Task: estimate the r2SCAN+rVV10 result for a single Co adatom on Pt(100).
Answer: distance to the nearest Pt atom (at its lowest site) 2.45 Å, height above the clean surface's outermost atom (at its lowest site) 1.43 Å, Bader charge (at its lowest site) 0.66 e and magnitude of its Hirshfeld spin moment (at its lowest site) 2.52 μB